Compound & Case & Theory & Remark & Total magnetic moment per cell [μB] & Largest atomic spin magnetic moment [μB] \\
\hline
schafarzikite-type NiO$_{4}$Sb$_{2}$ & neutral oxygen self-interstitial, 28-atom cell & LDA & not the ground state & 8 & 1.529 \\